Computed values

Compound	Symmetry	Case	Functional	Remark	Result
a-HfSiO4	-	reaction Hf-O + H2 → Hf-H + H-O of one molecule with one Hf-O bond, attack at Hf 7-fold coordinated by O, leaving O 2-fold coordinated by Hf with a 122° bond angle, one 1.94 Å bond chosen for low TS and product energies	PBE0-D3(BJ) on r²SCAN+rVV10 geometries	barely checked against measurements; a learned potential made the glass; other bonds change too; probably about 0.2 eV too low, to judge by coupled cluster on molecules; the search is unsure in glasses with a metal; the attacked bond doesn't fully break	TS energy (relative to the isolated molecule and bare glass) 0.98 eV; barrier to reaction from the molecule's energetically most favourable state beside the bond 0.63 eV
wurtzite AlN	P63mc	Bi on Al's site	DD-RSH-CAM	-	zero-phonon line for hole capture in charge state 0 3.34 eV; relaxation energy for hole capture in charge state 0 0.73 eV; average phonon energy for hole capture in charge state 0 70 meV; Huang–Rhys factor S (lower bound, hole capture, q = 0) 10.4; classical nonradiative hole-trapping barrier (defect charge 0 before capture) 2.31 eV; peak emission energy Eem for hole capture at charge 0 (if radiative) 2.60 eV